alpha-ThSi2-type LaSi₂
functional: r²SCAN
bulk modulus B0: 82 GPa

P3121 Te(10-10) on P63/mmc Li3As(10-11)
functional: r²SCAN+rVV10
ideal work of separation (W_sep): 0.723 J m-2
shortest nearest-neighbour distance across the interface: 2.71 angstrom
dipole potential step across the interface: 1.76 eV

orthorhombic ZnSiN₂(010)/cubic Cu₃NbS₄(110) heterojunction
functional: r²SCAN+rVV10 with HSE06 band edges
valence-band edge of ZnSiN₂ above that of Cu₃NbS₄: -0.772 eV
conduction-band edge of ZnSiN₂ above that of Cu₃NbS₄: 1.53 eV

InₓGa₁₋ₓN (x = 0.0625)/AlₓGa₁₋ₓN (x = 0.125) interface grown on GaN(0001)
functional: HSE06 with spin–orbit coupling
remark: this method failed a lab check: barrier for holes
valence-band edge of In₀.₀₆₂₅Ga₀.₉₃₇₅N above that of Al₀.₁₂₅Ga₀.₈₇₅N: 0.184 eV

hexagonal NbN(101̄0)/orthorhombic TiSi(110) interface
functional: r²SCAN+rVV10
ideal work of separation (W_sep): 2.28 J m-2
shortest nearest-neighbour distance across the interface: 1.75 angstrom
contact potential difference: 1.18 eV

cubic antiperovskite K₃OI(110)/hexagonal CdSe(112̄0) heterojunction
functional: r²SCAN+rVV10 with HSE06 band edges
valence-band edge of K₃OI above that of CdSe: 1.18 eV
conduction-band edge of K₃OI above that of CdSe: 2.08 eV

rhombohedral CaCN₂(011̄2)/hexagonal Li₃As(0001) heterojunction
functional: r²SCAN+rVV10 with HSE06 band edges
valence-band edge of CaCN₂ above that of Li₃As: -2.25 eV
conduction-band edge of CaCN₂ above that of Li₃As: 1.52 eV

hexagonal Mg(0001)/rhombohedral Fe₂O₃(011̄2) interface, fit 3
functional: r²SCAN+rVV10 with HSE06 band edges
remark: this method failed a lab check: a barrier's change between two metals on one substrate
Ec − EF at the interface: 1.04 eV
EF − Ev at the interface: 2.40 eV

Pnma CuSbS2(001) on C2/m Ga2O3(100)
functional: r²SCAN+rVV10 with HSE06 band edges
valence-band edge of CuSbS₂ above that of Ga₂O₃: 2.69 eV
conduction-band edge of CuSbS₂ above that of Ga₂O₃: 0.165 eV

face-centered cubic Al(100)/tetragonal Cu₂CdSiTe₄(001) interface
functional: r²SCAN+rVV10 with HSE06 band edges
remark: this method failed a lab check: a barrier's change between two metals on one substrate
Ec − EF at the interface: 0.481 eV
EF − Ev at the interface: 0.658 eV

cubic PbSe(110)/bixbyite Lu₂O₃(110) interface
functional: r²SCAN+rVV10
ideal work of separation (W_sep): 0.774 J m-2
shortest nearest-neighbour distance across the interface: 2.27 angstrom
dipole potential step across the interface: 0.938 eV

P-3m1 MgCl2(0001) on Fd-3m Ge(111)
functional: r²SCAN+rVV10
ideal work of separation (W_sep): 0.242 J m-2
shortest nearest-neighbour distance across the interface: 3.60 angstrom
dipole potential step across the interface: -0.570 eV

orthorhombic perovskite NdScO₃(001)/tetragonal CuInSe₂(110) interface
functional: r²SCAN+rVV10
ideal work of separation (W_sep): 1.20 J m-2
shortest nearest-neighbour distance across the interface: 1.93 angstrom
dipole potential step across the interface: -0.924 eV

DyCu₂Al₅ in Immm
functional: r²SCAN
E_form: -0.4 eV per atom

Fm-3m Ag(111) on P-43m Cu3VS4(110)
functional: r²SCAN+rVV10 with HSE06 band edges
remark: this method failed a lab check: a barrier's change between two metals on one substrate
Ec − EF at the interface: 1.01 eV
EF − Ev at the interface: 0.994 eV

monolayer α-In₂Se₃ (tetrahedral In down)/Ag(110)
functional: r²SCAN+rVV10
work per unit area to rigidly separate the interface: 0.577 J m-2
interlayer distance: 2.52 angstrom
contact work function: 4.18 eV
shift of the vacuum level caused by the 2D overlayer: 1.26 eV

rhombohedral FeBO₃(101̄4)/monoclinic La₂SiO₅(101̄) heterojunction
functional: r²SCAN+rVV10 with HSE06 band edges
valence-band edge of FeBO₃ above that of La₂SiO₅: -0.00363 eV
conduction-band edge of FeBO₃ above that of La₂SiO₅: -2.51 eV

ε-Cu₁₅Si₄(100)/cubic ZnTe(100) interface
functional: r²SCAN+rVV10 with HSE06 band edges
remark: this method failed a lab check: a barrier's change between two metals on one substrate
Ec − EF at the interface: 1.16 eV
EF − Ev at the interface: 0.876 eV

Ge/Zn₀.₈₇₅Mg₀.₁₂₅S₀.₁₂₅Se₀.₈₇₅ interface grown on GaAs(110)
functional: HSE06 with spin–orbit coupling
remark: this method failed a lab check: barrier for electrons
conduction-band edge of Zn₀.₈₇₅Mg₀.₁₂₅S₀.₁₂₅Se₀.₈₇₅ above that of Ge: 0.0810 eV

rock-salt NiO(100)/cubic BaZrO₃(100) heterojunction
functional: r²SCAN+rVV10 with HSE06 band edges
valence-band edge of NiO above that of BaZrO₃: 1.15 eV
conduction-band edge of NiO above that of BaZrO₃: 1.10 eV

rhombohedral CaCN₂(011̄2)/cubic KMgF₃(100) heterojunction
functional: r²SCAN+rVV10 with HSE06 band edges
valence-band edge of CaCN₂ above that of KMgF₃: 3.73 eV
conduction-band edge of CaCN₂ above that of KMgF₃: -1.22 eV

tetragonal BaNb₄O₆(001)/tetragonal LaOCl(001) interface
functional: r²SCAN+rVV10
shortest nearest-neighbour distance across the interface: 2.67 angstrom
dipole potential step across the interface: 0.0607 eV

body-centered cubic Nb(100)/tetragonal Ta₂Se(001) interface
functional: r²SCAN+rVV10
ideal work of separation (W_sep): 2.21 J m-2
shortest nearest-neighbour distance across the interface: 2.60 angstrom
contact potential difference: -0.172 eV

tetragonal Sr₂ZnN₂(001)/rhombohedral YOF(011̄2) interface, fit 2
functional: r²SCAN+rVV10
ideal work of separation (W_sep): 0.584 J m-2
shortest nearest-neighbour distance across the interface: 2.32 angstrom
dipole potential step across the interface: -1.20 eV

Pmmn CuTe(001) on P-3m1 La2O3(0001)
functional: r²SCAN+rVV10 with HSE06 band edges
remark: this method failed a lab check: a barrier's change between two metals on one substrate
Ec − EF at the interface: 3.83 eV
EF − Ev at the interface: 1.44 eV

Pm-3m LiTl(110) on P63/mmc Ru(10-11)
functional: r²SCAN+rVV10
ideal work of separation (W_sep): 2.77 J m-2
shortest nearest-neighbour distance across the interface: 2.55 angstrom
contact potential difference: -1.26 eV

cubic PbTe(111)/hexagonal MoSe₂(0001) interface
functional: r²SCAN+rVV10
ideal work of separation (W_sep): 0.297 J m-2
shortest nearest-neighbour distance across the interface: 3.30 angstrom
dipole potential step across the interface: -0.427 eV

P63/mmc MnBi(10-10) on Fm-3m Al(111)
functional: r²SCAN+rVV10
ideal work of separation (W_sep): 1.04 J m-2
shortest nearest-neighbour distance across the interface: 2.69 angstrom
contact potential difference: 0.248 eV

hexagonal La(0001)/hexagonal Nb₃S₄(101̄0) interface
functional: r²SCAN+rVV10
ideal work of separation (W_sep): 2.46 J m-2
shortest nearest-neighbour distance across the interface: 2.76 angstrom
contact potential difference: -0.277 eV

Zr₂Si in I4/mcm
functional: r²SCAN
computed VBM–CBM gap: 0.0 eV
expt.: band gap = 0 eV (tetragonal, metallic, no gap)

tetragonal Ta₂Ni(211)/α-CaF₂(111) interface
functional: r²SCAN+rVV10
shortest nearest-neighbour distance across the interface: 2.10 angstrom
dipole potential step across the interface: 1.53 eV

monolayer SnS/1T-TaSe₂
functional: r²SCAN+rVV10
work per unit area to rigidly separate the interface: 0.382 J m-2
interlayer distance: 3.07 angstrom
contact work function: 4.83 eV